Simulation summary

Crystal, Space group, Theory, Result
Bi₂YSe₄, R3̄m, r²SCAN+D4, "spin polarisation of the current, negative for the minority spin 0.00 %; root-mean-square Fermi velocity 3.55 10⁵ m/s; plasma frequency along a 2.77 eV; plasma frequency along b 2.77 eV; plasma frequency along c 1.29 eV; lowest plasma frequency of any direction 1.29 eV"
Zn₂NdSi₂, I4/mmm, r²SCAN, shear modulus 33 GPa; Young's modulus 88 GPa
Be₃MgTe₄, Pm, r²SCAN+rVV10, energy of formation -0.56 eV/atom
SrCa2LaIr, P4/mmm, r²SCAN, width of the hyperbolic range of photon energy 0.00 eV; chroma C* 7; lightness L* 75; redness a* 5; yellowness b* -5; least plasma energy over polarisations 2.91 eV